{"formula": "extra ruthenium atom in phosphosilicate glass with a 1:8 P-to-Si ratio", "case": "charge q = 0, average of all cells", "xc": "r2SCAN", "remark": "the glass is a bond-switching model", "q_Bader(Ru) at the migration saddle [e]": 0.18, "net spin moment at the migration saddle point [μB]": 2, "nearest-neighbour distance of Ru at the migration saddle point [Å]": 2.15, "strain energy of the amorphous host at the migration saddle point [eV]": 0.51}
{"formula": "bare, unpassivated (110) RuAl", "case": "surface Ru atom (bonded to 8 Al and 6 Ru; 2.1 Å below the surface's top heavy atom; one of 8 alike)", "xc": "r2SCAN on r2SCAN+rVV10 geometries", "Ru Bader charge (ground state) [e]": -1.96, "final-state partial charge on Ru from Bader analysis, including the charge of the core hole [e]": -1.77}
{"formula": "H_fcc/Ru(0001) at θ_H = 1", "case": "surface Ru atom (bonded to 3 H and 9 Ru, and to Al of the adsorbate; 0.1 Å above the adsorbate-free surface's top heavy atom) beside intact adsorbed AlCl3, adsorbed at an areal density of 0.99/nm²", "xc": "r2SCAN on r2SCAN+rVV10 geometries", "Ru Bader charge (ground state) [e]": -0.09, "final-state partial charge on Ru from Bader analysis, including the charge of the core hole [e]": -0.38}
{"formula": "CoSi2", "sg": "Fm-3m", "case": "interstitial Ru", "xc": "r2SCAN", "Ru Bader charge [e]": -0.80, "local magnetic moment on Ru [μB]": 0.0, "Ω_rel [Å³]": 8.7, "minimum Ru-Si distance [Å]": 2.44, "minimum Ru-Co distance [Å]": 2.63}
{"formula": "added Ru atom in a-Y2Si2O7", "case": "charge state q = +2, lowest-energy site per supercell, averaged over supercells", "xc": "r2SCAN", "remark": "a learned potential made the glass", "q_Bader(Ru) [e]": 1.11, "net spin moment [μB]": 2}
{"formula": "hexagonal tungsten carbide", "sg": "No. 187", "case": "substitutional Ru impurity at the C site", "xc": "r2SCAN", "Ru Bader charge [e]": -0.72, "local magnetic moment on Ru [μB]": 0.0, "Ω_rel [Å³]": 14.6, "minimum Ru-C distance [Å]": 2.20, "minimum Ru-W distance [Å]": 2.30}
{"formula": "Ti3SiC2", "sg": "P63/mmc", "case": "interstitial Ru", "xc": "r2SCAN", "Ru Bader charge [e]": -1.50, "local magnetic moment on Ru [μB]": 0.0, "Ω_rel [Å³]": 12.3, "minimum Ru-Si distance [Å]": 2.28, "minimum Ru-Ti distance [Å]": 2.52}
{"formula": "interstitial Ru atom in sp²-bonded a-BN", "case": "charge state q = +1, lowest-energy site per supercell, averaged over supercells", "xc": "r2SCAN", "remark": "the glass is a bond-switching model", "q_Bader(Ru) [e]": 0.64, "net spin moment [μB]": 1}
{"formula": "added Ru atom in a-Ru46W28N26", "case": "initially placed in the largest voids and relaxed, averaged over sites", "xc": "r2SCAN", "remark": "a learned potential made the glass", "Bader charge of Ru at rest [e]": 0.26, "volume enclosed by the zero-flux surfaces around Ru at its equilibrium site [Å³]": 14.6, "magnetic moment of Ru at rest [μB]": 0.0, "nearest-neighbor distance of Ru in the relaxed structure [Å]": 2.03}
{"formula": "β-Si3N4(0001) termination carrying 6.0 NH2 + 6.0 NH per nm²", "case": "Ru atom (in C7H9Ru; bonded to 5 C, and to 2 N of the surface) of the adsorbed product of the step N-H* + Ru(EtCp)2 → N-Ru(EtCp)* + EtCpH, adsorbed at an areal density of 0.67/nm²", "xc": "r2SCAN on r2SCAN+rVV10 geometries", "remark": "the product may have lower forms", "Ru Bader charge (ground state) [e]": 0.67, "final-state partial charge on Ru from Bader analysis, including the charge of the core hole [e]": 0.49, "Bader electron gain ΔN of the adsorbate in response to core ionization (overestimates the transferred charge)": 0.48}
{"formula": "added Ru atom in a-Al2SiO5", "case": "charge q = +1, average of all cells", "xc": "r2SCAN", "remark": "a learned potential made the glass", "Bader charge on the ruthenium (Ru) atom before migration [e]": 0.73, "net magnetic moment (spin) before the hop [μB]": 3, "first-neighbor distance of Ru at the starting point of the migration path [Å]": 2.19, "distortion energy of the amorphous matrix in the initial state of migration [eV]": 0.64}
{"formula": "an extra Ru atom in organosilicate glass (SiCOH) with one methyl group to three Si", "case": "charge 0, mean over cells", "xc": "r2SCAN", "remark": "the glass is a bond-switching model", "Bader charge on the ruthenium (Ru) atom before migration [e]": 0.03, "net magnetic moment (spin) before the hop [μB]": 0.7, "first-neighbor distance of Ru at the starting point of the migration path [Å]": 1.72, "distortion energy of the amorphous matrix in the initial state of migration [eV]": 6.55}